Computed values

formula & symmetry & system & method & remark & result & lab value \\
\hline
Nb4GaC2 & R-3m & - & r²SCAN & - & formation energy per atom -0.6 eV atom⁻¹ & - \\
Pb2Zn2Se3Te & C2 & - & r²SCAN & - & me* 0.45 m_0 & - \\
SrMgNiPdSi2 & P21/m & - & MS-PBEl & - & density of states N(E) averaged over approximately EF ± 0.4 eV 0.422 states/eV per atom & - \\
carbon dioxide & Pbcn & pressure: 2 GPa & r2SCAN+D3(BJ) & - & me* 0.73 m_0 & - \\
germanium diselenide & Pbcn & - & r²SCAN & - & density of states N(E) averaged over approximately EF ± 0.4 eV 0.132 states/eV per atom & - \\
CrZr2NbN4 & I-4m2 & - & r²SCAN & - & density of states N(E) averaged over approximately EF ± 0.2 eV 0.321 states/eV per atom; spin polarization ratio near the Fermi energy 19.62 %; maximum local spin moment 3.181 Bohr magnetons & - \\
AgCd2AlSe4 & P1 & 58% unlike-species pairs, P1 ordering & MS2 & - & calculated bandgap 0.4 eV & - \\
lithium gallium nitride & Ia-3 & under biaxial strain of -1% in the (110) plane & r²SCAN & without LO-TO splitting & maximum zone-center phonon frequency (no LO-TO splitting) 773 cm^-1 & - \\
Cd3MgS2Te2 & Pmm2 & - & DD-RSH-CAM & - & calculated Eg (direct) 1.876 eV & - \\
Mg3Pd4Al2 & P-3m1 & - & r²SCAN & - & atomic volume 15 Å³ per atom & - \\
C5H3I2N & Fmm2 & - & BEEF-vdW & - & formation energy per atom 0.0 eV atom⁻¹ & - \\
In3Ga2N5 & I-4m2 & - & PBEsol & - & Hill shear modulus 67.72 GPa; aggregate Young's modulus Y (VRH) 177.0 GPa; elastic stiffness coefficient c11 265.5 GPa; elastic stiffness coefficient c12 62.99 GPa; elastic stiffness coefficient c13 127.0 GPa; elastic stiffness coefficient c33 208.6 GPa & - \\
HfTiS3Se & Cm & - & HSE06+D3 & - & calculated bandgap 0.9 eV & - \\
CaIrAl4Si2 & P4/mmm & under +2.4% shear between [100] and [001] & optB88-vdW & - & density of states N(E) averaged over approximately EF ± 0.2 eV 0.205 states/eV per atom; energy relative to the unstrained structure 1.679 meV per atom; shear stress σs 1.211 GPa & - \\
MnFe8Ni3 & Pmmm & - & WC & - & net magnetic moment μ 2.2 μ_B/atom & - \\
DyCu2Si2 & I4/mmm & - & PBEsol & - & length of lattice vector a 3.925 Å; cell length c 9.934 Å; mass density 7.504 g/cm³; average nearest-neighbor distance ⟨dNN⟩ 2.482 Å & a = 3.965, c = 9.962 Å (ThCr2Si2 type, powder, 300 K, X-ray diffraction) \\